DFT results

* InMe3 adsorbed on bare WC(0001), ending in W, coverage 1.14 per nm², reacted: split into InCH3 (on W) and 2 × CH3 (on W), 2 In-C bonds opened: rev-vdW-DF2 shortest bond from adsorbate In to surface W 2.66 Å